Simulation summary

Calculations on ZrNbSi in Ima2 with PBEsol yield a lowest optical phonon at the zone centre (negative if imaginary) of 142.9 cm⁻¹, an electron-phonon coupling constant λ of 0.363 and an electrons' mean free path at 300 K of 5.518 nm.

With LDA, we obtain for Ti6PdPt in Pm-3 ((110) in-plane biaxial strain of +2.25%) a density of states within about 0.2 eV of the Fermi level of 1.248 states/eV per atom, an energy relative to the unstrained cell of 9.055 meV/atom and a mean in-plane stress, positive in tension of 4.758 GPa.

Calculations on YScO4 in Cm (+2% biaxial strain in (010), no Poisson relaxation) with r2SCAN+D3(BJ)-ATM yield a computed smallest direct gap of 3.975 eV.

With PBEsol, we obtain for TaNiGe in Pnma a volume of 13.8 Å³/atom.

With PBEsol, we obtain for InScN2 in I-42d an energy of formation of -0.88 eV/atom.

With HSE06+BSE, we obtain for BeZnSe2 in P3m1 (-1.5% [0001] uniaxial strain) a refractive index at 589 nm with excitons of 2.702.

Calculations on V2WSi2 in P4/mbm with rMS-RPBEl yield a volume of 13.4 Å³/atom.

Calculations on GeF4 (germanium(IV) fluoride) in I-43m (P = 3 GPa) with PBEsol+D3(BJ) yield a computed band gap of 4.49 eV.

With r2SCAN, we obtain for SrZrPt2Zn2 in P-3m1 an energy of formation of -0.80 eV/atom.

With PBEsol, we obtain for K4SnPbSe2Te2 in Pm (remark: doubtful) a mean electronic relative permittivity of 6.053 and a long-wavelength refractive index (mean over directions) of 2.460.

With rSCAN, we obtain for 2H-tantalum(IV) sulfide ((0001) in-plane biaxial strain of -3%) a density of states within about 0.2 eV of the Fermi level of 0.706 states/eV per atom.

With PBEsol, we obtain for Ba3SrNb2O9 in P-3m1 (+2% [11-20] uniaxial strain) a lowest optical phonon at the zone centre (negative if imaginary) of -112.2 cm⁻¹, a mean electronic relative permittivity of 4.594 and a long-wavelength refractive index (mean over directions) of 2.143.

With MACE-MPA-0 (machine-learned potential), we obtain for Pb4Cd2S3Se3 in C2/m an energy of formation of -0.52 eV/atom.

With MACE-MPA-0 (machine-learned potential), we obtain for ScNi4In in Cmmm a volume of 14.6 Å³/atom.

Calculations on LaYCu2In6 in Amm2 with r2SCAN yield a lowest optical phonon at the zone centre (negative if imaginary) of 28.40 cm⁻¹.

With EAM (force field), we obtain for CoNi5 in Cmmm a shear modulus (Hill average) of 81.68 GPa, a Young's modulus (Hill average) of 212.8 GPa, a Poisson's ratio (Hill average) of 0.303, a longitudinal speed of sound in a polycrystal of 5.691 km/s, a transverse speed of sound in a polycrystal of 3.027 km/s and an elastic Debye temperature of 453.6 K.

Calculations on AgS2 in Pa-3 with PET-OMAD-S (machine-learned potential) yield a bulk modulus of 68 GPa.

Calculations on Ca4PSbO in I4mm with HSE06 yield a computed band gap of 1.90 eV.

Calculations on Cu3AgCl4 in I-42m (+1.6% biaxial strain in (001), no Poisson relaxation) with r2SCAN (remark: without LO-TO splitting) yield a top optical phonon of 230 cm-1.

Calculations on D022 VNi3 in I4/mmm (-0.8% uniaxial strain along [001]) with WC yield a density of states within about 0.2 eV of the Fermi level of 0.658 states/eV per atom and a mean Fermi velocity of 2.729 10⁵ m/s.

Calculations on InGa3Sb3As in Cm with HSE06 (remark: doubtful: it includes the strain energy of another functional's geometry) yield an energy of formation of -0.25 eV/atom.

Calculations on Pt2CuIn in I4/mmm with PBEsol yield a phonon-limited resistivity at 300 K of 3.6 μΩ cm.

Calculations on LaScGa2 in Cmmm with HISS yield a volume of 22.5 Å³/atom.

Calculations on Y2PdSi in Amm2 with r2SCAN yield a computed band gap of 0.00 eV.